PBEsol on HSE06 bands+SOC predicts that electrons in Li2TaNbO6 (space group R3) (remark: The mobility isn't shown to be converged with the carriers' mesh of wavevectors; The conductivity mass isn't shown to be converged with the carriers' mesh of wavevectors) has a drift mobility along the a axis at room temperature of 5.6 cm²/Vs and a c-axis drift mobility (300 K) of 9.3 cm²/Vs.

DFT (r2SCAN) predicts that monoclinic rubidium beryllium fluoride RbBe$_2$F$_5$ (space group C2, monoclinic) has a maximum effective transverse piezoelectric coefficient e$_{31}$,f of 0.06 C m⁻² and a maximum piezoelectric energy-harvesting figure of merit (FOM) of 0.08 GPa.

DFT (r2SCAN) predicts that rhombohedral Na$_5$Sn$_2$ intermetallic (space group R-3m, rhombohedral) has a Na root mean square displacement (1D RMSD) at 0 K of 0.085 Å and a Sn root mean square displacement (1D RMSD) at 0 K of 0.049 Å.

r2SCAN+SOC predicts that free carriers (electrons) in hexagonal bismuth orthophosphate (space group P3$_1$21, trigonal) has a (PF/τ)_max (300 K) of 9.2 ×10¹⁰ W/(m K² s), a (PF/τ)_max (600 K) of 14 ×10¹⁰ W/(m K² s) and a (PF/τ)_max (900 K) of 16 ×10¹⁰ W/(m K² s).

DFT (r2SCAN) gives orthorhombic Zn$_2$InPN$_4$ (space group Pmn2$_1$, orthorhombic) a Zn-projected mean phonon frequency of 188 cm⁻¹, an In-projected mean phonon frequency of 162 cm⁻¹, a P-projected mean phonon frequency of 550 cm⁻¹ and a N-projected mean phonon frequency of 599 cm⁻¹.

HSE06+SOC gives free holes in tetragonal Na$_2$Al(OH)$_4$Cl (space group P4/nmm, tetragonal) a Seebeck coefficient α for a doping density of 1e+18/cm³ at 600 K of 766 μV K⁻¹, a Seebeck coefficient α for a doping density of 1e+19/cm³ at 600 K of 568 μV K⁻¹, a Seebeck coefficient α for a doping density of 1e+20/cm³ at 600 K of 370 μV K⁻¹ and a Seebeck coefficient α for a doping density of 1e+21/cm³ at 600 K of 175 μV K⁻¹.

HSE06+SOC predicts that free carriers (electrons) in trigonal AgScP$_2$Se$_6$ (space group P-31c, trigonal) has a (PF/τ)_max (300 K) of 14 ×10¹⁰ W/(m K² s), a (PF/τ)_max (600 K) of 23 ×10¹⁰ W/(m K² s) and a (PF/τ)_max (900 K) of 27 ×10¹⁰ W/(m K² s).

r2SCAN+rVV10 gives orthorhombic germanium(II) sulfide (space group Pnma, orthorhombic) a Ge-projected mean phonon frequency of 136 cm⁻¹ and a S-projected mean phonon frequency of 230 cm⁻¹.